Calculations on LaMgGeSi (I41/amd, #141) with DFT-r2SCAN yield a unscreened plasma energy of free electrons of 3.09 eV, a least unscreened plasma energy over polarisations of 2.17 eV, a lowest plasmon of 14.36 eV, a sunlight absorbed by an opaque piece of 46 %, a daylight through a 10 nm film of 23 % and a width of hyperbolic range of 0.00 eV. With DFT-r2SCAN, we obtain for Tb3GaO6 (Cmc21) an energy of formation of -3.46 eV/atom. Calculations on Cu5Au4Al (P-1) with DFT-r2SCAN yield a mean interband ε2 from 800 to 2500 nm of 30. With r2SCAN+rVV10, we obtain for La2CoInBi (P4/mmm, #123) a permittivity at 633 nm (ε1) of 4.4 and a permittivity at 633 nm (ε2) of 22. Calculations on CaV(BO3)2 (P-1, #2) with r2SCAN+U yield a shear modulus of 57.9 GPa, a Young's modulus of 152 GPa, a Poisson ratio of 0.31, a density of 3.37 g/cm³, a hydrostatic bulk modulus of 125 GPa and a universal anisotropy index of 1.9. With DFT-HSE06, we obtain for Li3PaI7 (Cm) a theoretical band gap of 3.22 eV. Calculations on CaAuZn3 (I4mm, #107) with DFT-r2SCAN yield a theoretical band gap with spin-orbit coupling of 0.00 eV. Calculations on Ca2Rh3Ir (P63/mmc, #194) with DFT-r2SCAN yield a mean Bader charge (Ca) of 1.34 e, a mean Bader charge (Rh) of -0.62 e and a mean Bader charge (Ir) of -0.81 e. Calculations on Nd5Mn2O12 (C2/m, #12) with r2SCAN+U (remark: 4f levels left out) yield a net moment without 4f moments of 5 μB per formula unit, a magnetisation without 4f moments of 0.22 T and a spin polarisation at Fermi level percent without 4f moments of 98. With r2SCAN+rVV10, we obtain for C2H2K2N8O5 (Pnna, #52) a distance to the next valence band of 0.00 eV. Calculations on La13Ga2 (P-1, #2) with DFT-r2SCAN yield a nearest neighbours (La–Ga) of 3.10 Å and a nearest neighbours (La–La) of 3.39 Å. Calculations on Zr6RuSi2 (P-62m, #189) with DFT-r2SCAN yield a colour CIELAB (L*) of 77, a colour CIELAB (a*) of -1, a colour CIELAB (b*) of 1 and a colour CIELAB (C*) of 1. Calculations on Sc2PtZn16 (R3m, #160) with DFT-r2SCAN yield a unscreened plasma energy of free electrons of 3.48 eV, a least unscreened plasma energy over polarisations of 3.27 eV, a lowest plasmon of 13.05 eV, a plasmonic quality −ε1/ε2 at 633 nm of 0.03, a sunlight absorbed by an opaque piece of 36 % and a daylight through a 10 nm film of 22 %. With r2SCAN+U+rVV10, we obtain for C2H9CoNO7P2 (P-1, #2) a nearest neighbours (H–O) of 0.98 Å, a nearest neighbours (N–H) of 1.03 Å, a nearest neighbours (H–C) of 1.09 Å, a nearest neighbours (C–O) of 1.46 Å, a nearest neighbours (P–O) of 1.51 Å and a nearest neighbours (Co–O) of 2.03 Å. Calculations on SrSc2Pt9 (R-3m, #166) with DFT-r2SCAN yield a permittivity at 633 nm (ε1) of -11 and a permittivity at 633 nm (ε2) of 27. Calculations on CaSn3Te4 (I4/mmm) with r2SCAN+rVV10 yield a mean Bader charge (Ca) of 1.46 e, a mean Bader charge (Sn) of 0.71 e and a mean Bader charge (Te) of -0.89 e.